{"formula": "alpha-quartz GeO2", "sg": "P3121", "case": "Pd migration by the interstitial mechanism, path: the lowest for long-range travel along one line, charge 0", "xc": "r2SCAN", "remark": "not checked against measurements", "diffusion barrier [eV]": 0.44}
{"formula": "amorphous SiO2 on amorphous InGaZnO4 (model 2)", "case": "O atom (bonded to 2 Si at 1.62 to 1.64 Å and 1 In at 2.48 Å; 5.0 Å from the defect's centre; 0.5 Å into the amorphous SiO2 from the interface) at an O vacancy (charge 0; 2.9 Å into the amorphous SiO2 from the interface) in a stack", "xc": "r2SCAN ΔSCF on HSE06 geometries", "remark": "atoms' shifts narrowly missed their lab check; one small model of the interface; includes a wider rearrangement of the stack; atoms move off their sites; the carrier is trapped on other atoms nearby; not converged with the cell's size", "defect-induced shift in the O 1s binding energy of the same atom [eV]": 1.79}
{"formula": "monoclinic HfO2", "sg": "P21/c", "case": "Lu on Hf's site next to Sn on Hf's site, charge -1", "xc": "r2SCAN", "net atomic charge from Bader analysis for one O atom 4.2 Å from the center of the defect [e]": -1.37}
{"formula": "hydroxylated monoclinic ZrO₂(1̄11) surface (4.5 bridging OH/nm²)", "case": "surface Zr atom (bonded to 6 O and H; 1.3 Å below the adsorbate-free surface's top heavy atom) beside the adsorbed product of the step O-H* + SiH2Cl2 → O-SiH2Cl* + HCl, coverage = 0.75/nm2", "xc": "HSE06 ΔSCF on r2SCAN+rVV10 geometries", "remark": "its lab check passed, but had no case like this; its calibration, in a metal, may not carry over; the product may have lower forms; less sure for a transition metal in a compound", "Zr 3d5/2 binding energy (referenced to the vacuum level of the adsorbate-free surface, calibrated to one measured line) [eV]": 186.26}
{"formula": "vapor-phase ligand metathesis of NbH₂Cl₃ with AlH₃ giving NbH₃Cl₂ and AlH₂Cl", "xc": "ωB97X-D3(BJ)", "Nb-H distance (new bond, first product) [Å]": 1.70, "MBO of the newly formed Nb–H bond in product 1": 0.94, "Hirshfeld partial charge on the Nb atom of the first product [e]": 0.62, "interatomic distance R(Al-Cl) of the newly created bond in the second product [Å]": 2.10, "second-product Mayer bond order for the newly created Al–Cl bond": 1.18, "Hirshfeld partial charge q(Al) in the second product [e]": 0.52}
{"formula": "wurtzite ZnO", "sg": "P6₃mc", "case": "Ag_Zn defect, lowest formation energy configuration for each q", "xc": "HSE06", "remark": "not checked against measurements", "P_min (q = -1, EF at VBM), lowest principal value of the elastic dipole tensor Pij (P > 0 for expansion) [eV]": 6.5, "intermediate principal component of the defect elastic dipole in charge state -1, Fermi energy at the valence-band maximum, positive for a defect that expands the host [eV]": 6.5, "P1 in the -1 charge state for EF = Ev (elastic dipole principal values ordered P1 ≥ P2 ≥ P3, positive for dilatation of the crystal) [eV]": 7.4}
{"formula": "GaN(0001) at θ(F) = 0.75 ML with respect to top-layer Ga", "case": "ligand transfer F* + TiCl4 → Cl* + TiFCl3, which hands Cl to a top Ga atom (originally bonded to 3 N and 3 F), 1.40 nm² supercell", "xc": "r2SCAN+rVV10", "remark": "not checked against measurements; the polar slab has an unscreened field", "energy of the most strongly bound state found relative to the separated reactants [eV]": -3.34}
{"formula": "NiSi", "sg": "Pnma", "case": "interstitial P, another low site, P takes a site of Si and pushes that atom out, P next to 5 Ni and 2 Si, one Si atom moved from its own site to a site of Ni, host Ni displaced off the lattice sites, 0.29 Å from the nearest ideal Si site", "xc": "r2SCAN", "shortest P-Ni interatomic distance [Å]": 2.24, "shortest P-Si interatomic distance [Å]": 2.30}
{"formula": "chlorine loss from adsorbed SiCl₄ (SiCl₄* → SiCl₃* + Cl*) on the Si-terminated C54-TiSi₂(111) slab carrying 3.7 preadsorbed CH₃CH(CH₃)O/nm²", "case": "supercell area of 1.36 nm²", "xc": "optB88-vdW//rev-vdW-DF2", "remark": "the same calculation in rev-vdW-DF2 missed its lab check on clean surfaces' barriers; the surface itself rearranges; the barrier may be too low, as DFT didn't follow the whole path", "transition-state energy relative to the adsorbed reactant [eV]": 0.84, "apparent activation energy relative to the gas-phase reactant [eV]": 0.15}
{"formula": "Ru in place of one Ta atom 3.7 Å below the N-terminated ε-TaN(10-11) surface", "xc": "RPBE on rescaled rev-vdW-DF2 geometries", "remark": "the same calculation in rev-vdW-DF2 missed its lab check on pure metals", "energy to replace one tantalum atom with ruthenium using the elemental solids as reservoirs [eV]": 4.03}
{"formula": "BeO in the wurtzite structure", "case": "stress-free, uniform polarization reversal through the layered hexagonal structure", "xc": "r2SCAN+rVV10", "spontaneous polarisation along c, taken as half the switched charge [μC/cm2]": 124.4, "mean displacement of the anion sublattice relative to the cation sublattice [Å]": 1.069, "average dynamical charge per anion along the switching path [e]": -1.98}
{"formula": "Pca2_1 Hf₀.₅Zr₀.₅O₂ (111) slab in vacuum (5 cation layers)", "case": "P along c, Hf and Zr ordered on alternate planes, F substituted for 4 O per 45 Å² on each face, 2 F per O removed", "xc": "r2SCAN+rVV10", "remark": "not checked against measurements", "(d_1,2 − d_bulk)/d_bulk for cation planes numbered from the +P face [%]": 8.4, "(d_3,4 − d_bulk)/d_bulk for cation planes numbered from the +P face [%]": 0.9, "(d_4,5 − d_bulk)/d_bulk for cation planes numbered from the +P face [%]": 15.9}
{"formula": "5-coordinated surface site of GaF₃ (011̄2)", "case": "reaction Ga(CF3COO)2* + F* → Ga vacancy + GaF(CF3COO)2(g) at a top Ga atom (originally bonded to 5 F), 2.01 nm² supercell", "xc": "ωB97M-V//r2SCAN+rVV10", "remark": "not checked against measurements; a state may be metastable", "desorption energy of the volatile etch product [eV]": 5.44}
{"formula": "gaseous FeI(CO)", "case": "name: carbonyliodoiron", "xc": "binary-encounter-Bethe (BEB) theory on Hartree-Fock orbitals with an ωB97M-V threshold", "remark": "not checked against measurements", "electron-impact total ionization cross section (TICS) at 10 eV [Å²]": 0.252, "electron-impact total ionization cross section (TICS) at 12 eV [Å²]": 1.23}
{"formula": "Ba(C₂H₃O₂)(H₂O)₈+ = Ba(C₂H₃O₂)(OH)(H₂O)₅ + 2 H₂O + H+ (aqueous)", "case": "ligand, in any protonation state: acetate", "xc": "ωB97M-V/SMD//B3LYP-D4 with 12 explicit outer waters", "remark": "this method missed its lab check; the method's mean absolute error on like measurements is 1.6 log units", "−log₁₀ Ka (T = 25 °C)": 14.7, "standard molar Gibbs energy of reaction at 25 °C [kJ/mol]": 83.9}
{"formula": "added Ca atom in a-La₂O₃", "case": "q = +2, average of the lowest-energy sites of the cells", "xc": "r2SCAN", "remark": "a learned potential made the glass", "q_Bader(Ca) [e]": 1.53, "spin moment of the whole cell (N↑ − N↓) [μB]": 0.0}
{"formula": "normal Si-Si bond close to the SiO₂/Si₀.₂₅Ge₀.₇₅(001) interface, with the Si₀.₂₅Ge₀.₇₅ relaxed", "case": "0.7 Å from interface 2 on the Si₀.₂₅Ge₀.₇₅ side", "xc": "r2SCAN", "remark": "one site in one model; shallow levels aren't counted", "equilibrium defect charge state across the full band gap of Si₀.₂₅Ge₀.₇₅ [e]": 0.00}
{"formula": "CH₃CH₂I* → CH₃CHI* + H* on Ru(0001) at a DMBD precoverage of 1.3 nm⁻²", "case": "1.59 nm² cell, dmbd: 2,3-dimethylbutadiene", "xc": "optB88-vdW//rev-vdW-DF2", "remark": "the same calculation in rev-vdW-DF2 missed its lab check on clean surfaces' barriers; any barrier to entering the layer is left out; only an estimate, as no saddle converged; further bonds break past the saddle; the top lies below the separated reactants or products", "apparent activation energy relative to the gas-phase reactant [eV]": -0.52}
{"formula": "amorphous In-Zn oxide (In:Zn = 1:3)", "case": "O atom (of a hydroxyl; neighbours Zn at 1.99 Å (which has 4 O), In at 2.22 Å (4 O), Zn at 2.42 Å (5 O); H at 0.978 Å; 0.98 Å from the defect) at interstitial H (charge -1; as a hydroxyl; nearest metals Zn at 2.5 Å, In at 2.5 Å, Zn at 2.6 Å, In at 2.7 Å and Zn at 2.7 Å)", "xc": "LAK ΔSCF on r2SCAN geometries", "remark": "a learned potential made the glass; it may ionize in a larger cell; metals trap two of the electrons, and in HSE06 such forms are almost never as stable as charge +1; without the cell's charged background, about 0.2 eV higher per unit of positive charge", "O 1s XPS binding energy shift vs. the mean over O atoms in the defect-free film [eV]": 0.42}
{"formula": "In-Ga-Zn oxide (amorphous, 2:1:1 metal atomic ratio)", "case": "O atom (neighbours Ga at 1.82 Å (which has 4 O), In at 2.25 Å (6 O), In at 2.31 Å (6 O), In at 2.39 Å (6 O); 2.19 Å from the defect) at an O vacancy (charge +2; the missing O was bonded to 2 In and 1 Ga; nearest metals In at 2.0 Å, In at 2.3 Å, Ga at 2.5 Å, In at 3.1 Å and In at 3.4 Å)", "xc": "r2SCAN with half a core hole", "remark": "such values missed their lab check; a learned potential made the glass; includes a lasting rearrangement of the glass", "defect-induced shift of the same atom's O K-edge onset [eV]": -0.17, "defect-induced shift of the same atom's O K-edge absorption centroid [eV]": -0.43}
{"formula": "Ge:Mg (Fd-3m, [Mg] = 6.8×10²⁰ cm⁻³, 1.56% of Ge sites)", "case": "non-SOC calculation, ordered array of neutral impurities, host at its undoped r2SCAN lattice constants, conduction band edge defined at L", "xc": "r2SCAN", "remark": "not checked against measurements", "valence-band shift ΔEv relative to the undoped crystal, aligned at the host cores [eV]": 0.204, "valence-band-edge spectral weight after doping [%]": 84, "fraction of the valence band edge state on magnesium [%]": 1.3, "dopant-induced CB edge shift (host-core reference) [eV]": 0.077, "Bloch character retained by the conduction band edge [%]": 90, "Mg character at the bottom of the conduction band [%]": 0.2}
{"formula": "sinoite (Si₂N₂O)", "case": "O_N defect, spin magnetic moments of 1 and 0 μB in charge states 0 and -1, respectively, metastable in charge state -1", "xc": "DD-r2SCAN", "remark": "one charge is never the lowest (negative U); such barriers missed their lab check, and real ones can be far lower", "ΔEb for electron capture, q = 0 (classical, from potential energy curves along the configuration coordinate) [eV]": 0.18, "activation barrier for capture of an electron at charge 0, Marcus model [eV]": 0.16}
{"formula": "bare Rh(111)", "case": "C atom (in C4H10NSi; bonded to 2 H, N and C; one of 2 alike) of reacted SiH3(NEt2) (split into C4H10NSi (on Rh) and 3 × H (on Rh)), coverage 1.01 per nm²", "xc": "RPBE ΔSCF on r2SCAN+rVV10 geometries", "remark": "not checked against measurements; other products may be lower; the hole is probably overscreened in this small cell", "core-level C 1s binding-energy shift (relative to C bonded to 2 H, N and C in gaseous SiH3(NEt2), after adding the adsorbate-free surface's work function) [eV]": -0.68}
{"formula": "amorphous Ga-Zn oxide (Ga:Zn = 1:2)", "case": "Zn atom (bonded to 4 O; 2.66 Å from the defect) at interstitial H (charge -1; as a hydroxyl; nearest metals Ga at 2.5 Å, Zn at 2.6 Å, Zn at 2.7 Å, Zn at 2.8 Å and Ga at 2.8 Å)", "xc": "r2SCAN", "remark": "not checked against measurements; a learned potential made the glass; metals trap two of the electrons, and in HSE06 such forms are almost never as stable as charge +1; without the cell's charged background, about 0.2 eV higher per unit of positive charge; with the core hole its sign may differ", "Zn 1s binding energy shift without final-state effects, relative to the Zn average in the defect-free film [eV]": 0.18, "Zn 1s binding energy shift in the initial-state approximation, relative to the same atom without the defect [eV]": 0.54}
{"formula": "the aqueous cleavage of the Si-O bond of Si(OH)2-O in the ring Si(OH)2O(SiH2O)3 (a cluster model of SiO2) by HF", "case": "3 further explicit waters, etchant at 1 mol/L, associative path", "xc": "PBE0-D3(BJ)/SMD//B3LYP-D4", "remark": "this method missed its lab check; in ωB97M-V/SMD it lies below a neighboring minimum, so is no barrier from that side", "Gibbs free energy of the second transition state (H transfer) relative to the separated reactants at 25 °C [kJ/mol]": 33.8}
{"formula": "aqueous cleavage of the Si-O bond of Si-OH at a corner of the cube Si8O12, whose other corners bear H (a cluster model of SiO2) by HF2⁻", "case": "associative pathway, 3 additional explicit waters, etchant concentration 1 mol/L", "xc": "ωB97M-V/SMD//B3LYP-D4", "remark": "this method missed its lab check", "Gibbs free energy change from the separated reactants to the product complex at 25 °C [kJ/mol]": 35.9}
{"formula": "(110) face of InAs with no preadsorbed species", "case": "etch step PF3(g) → F (on 1 In) + PF2 (on 1 As) (PF3 breaking its P-F bond), cell area 1.57 nm²", "xc": "r2SCAN+rVV10", "remark": "the saddle may be that of another motion", "Δμ⊥ per cell (initial surface → TS, outward positive) [e Å]": -0.30}
{"formula": "Ge(100)-(2×1), with one Br on each dimer atom", "case": "etch step (*Ge)2GeBr2 → the surface without it + GeBr2(g) (GeBr2 leaving; once the site has reacted with 1 Br2), 1.28 nm² cell", "xc": "rev-vdW-DF2//r2SCAN+rVV10", "remark": "r2SCAN+rVV10 missed its lab check on desorption; includes the strain of a crowded layer; one ligand starts as a bridge to another atom; other bonds change too", "energy required to desorb the volatile reaction product [eV]": 0.34}
{"formula": "Al(CH₃)₃(a) → Al(CH₃)₂(a) + CH₃(a) on the platinum (111) surface", "xc": "RPBE//rev-vdW-DF2", "remark": "a reactant or product has no intact minimum; further bonds break past the saddle", "apparent activation energy relative to the gas-phase reactant [eV]": -1.31}
{"formula": "Fe on Si's site near the interface of pseudomorphic Si0.75Ge0.25 on Si(001)", "case": "2.1 Å from the interface 1 plane, in Si₀.₇₅Ge₀.₂₅, coordinated to 4 Si", "xc": "HSE06", "remark": "one site in one model; this method missed its lab check", "a_iso (57Fe, atom with the most spin, q = +1) [MHz]": -13.9}
{"formula": "diffusion of the pair of substitutional Sn and a vacancy on Al sites along the Σ3 (111)[1-10] symmetric tilt grain boundary in CsCl-type IrAl", "xc": "RPBE", "remark": "not checked against measurements", "energy of the defect at the boundary minus that of the same defect in bulk IrAl [eV]": -0.41}
{"formula": "In-Ga-Zn oxide (amorphous, 4:1:1 metal atomic ratio)", "case": "O atom (neighbours In at 2.08 Å (which has 6 O), In at 2.08 Å (6 O), In at 2.13 Å (5 O)), sample 5, generated by quenching, no defect introduced, smeared by 1 eV, energy axis anchored to the peak position measured for ZnO", "xc": "r2SCAN with half a core hole", "remark": "such values missed their lab check; a learned potential made the glass", "O K-edge onset energy (σ = 0.25 Mb) [eV]": 531.40, "intensity-weighted mean energy of the O K-edge absorption (528–548 eV) [eV]": 538.09, "energy of the 1st of 2 peaks in the oxygen K-edge X-ray absorption spectrum [eV]": 533.3, "O K-edge absorption peak energy (2nd of 2 peaks) [eV]": 538.6}